When an O atom (bonded to 1 In and 2 Ga; 2.80 Å from the defect) at an O vacancy (charge 0; the missing O was bonded to 1 In, 1 Ga and 1 Zn; nearest metals Ga at 1.8 Å, In at 2.1 Å, Zn at 2.4 Å, Ga at 2.8 Å and Ga at 3.2 Å) in amorphous InGaZnO₄ is calculated with DFT (r2SCAN) (remark: such values missed their lab check; a learned potential made the glass; it may ionize in a larger cell), the quadrupole coupling C_Q of ¹⁷O is 5.93 MHz and the field-gradient asymmetry η is 0.40.

When the reaction [C5H7O2]* + Ru(dmbd)(CO)3 → [C5H7O2]Ru(dmbd)(CO)2* + CO (Ru(dmbd)(CO)3 = tricarbonyl(2,3-dimethylbutadiene)ruthenium) at a full inhibitor layer of acetylacetone (enol) (bound by Hacac + NH2* → C5H7O2* + NH3; 3.4 per nm²), less one molecule per cell, on amorphous Si₃N₄ film surface with NH₂ and NH site densities of 4.3 and 4.3 nm⁻², respectively (1.16 nm² surface unit cell, gas-phase pressure of 10 Pa) is calculated with transition-state theory on r2SCAN+rVV10 (remark: not checked against measurements; its edge-sharing tetrahedra may be unusually reactive; one patch of a glass that a learned potential made; the slab has a lower form; with estimated vibrations), the Arrhenius activation energy of desorption of the gaseous product (250 °C) is 0.15 eV, the log10 of the prefactor of desorption of the gaseous product in s⁻¹ (250 °C) is 14.2 and the log10 of the rate constant of desorption of the gaseous product in s⁻¹ (250 °C) is 12.7.

When Ti(HBr)NBr on the N/Ti-terminated (100) surface of TiN is calculated with RPBE//rev-vdW-DF2 (remark: the same calculation in rev-vdW-DF2 missed its lab check), the formation energy (against Ti(s), HBr(g), NH3(g) and H2(g)) is -1.24 eV.

We ran r2SCAN ΔSCF on Sn on Hf's site next to interstitial F in monoclinic HfO2 [P21/c] (charge -1, atom: F with 3 Hf at 2.13 to 2.66 Å and 7 O at 2.26 to 2.71 Å, part of the defect) (remark: such values missed their lab check, which had only other elements) and found that its core-level F 1s binding-energy shift (relative to F on O's site at charge +1) is -2.35 eV, its initial-state part of the F 1s shift (relative to F on O's site at charge +1) is -2.15 eV and its final-state (screening) part of the F 1s shift (relative to F on O's site at charge +1) is -0.20 eV.

We ran r2SCAN-D4//ωB97X-D3(BJ) on the gas-phase dissociative electron attachment e⁻ + ZnCl(NEtMe) → Zn(NEtMe)⁻ + Cl (remark: not checked against measurements) and found that its thermochemical threshold energy at 0 K is 3.27 eV.

When H2 adsorbed on dimerized Si(100)-(2×1) surface saturated with one H atom per dimer atom (1.18 nm² surface unit cell, gas-phase pressure of 10 Pa) is calculated with transition-state theory on r2SCAN+rVV10 (remark: not checked against measurements), the log10 of the equilibrium fractional coverage by the intact molecule, ignoring reactions (250 °C) is -7.7.

When ethanol adsorbed on wurtzite CoO(0001) with 5.7 bridging OH per nm² (a model of native cobalt oxide) (1.40 nm² surface unit cell) is calculated with rev-vdW-DF2//r2SCAN+rVV10 (remark: not checked against measurements; includes a rearrangement of the surface; this method nearly closes the oxide's gap), the molecular adsorption energy (negative if bound) is -1.08 eV.

We ran B2GP-PLYP-D3(BJ)//ωB97X-D3(BJ) on gaseous CH2FO (name: fluoromethoxy radical) and found that its adiabatic electron affinity is 2.52 eV.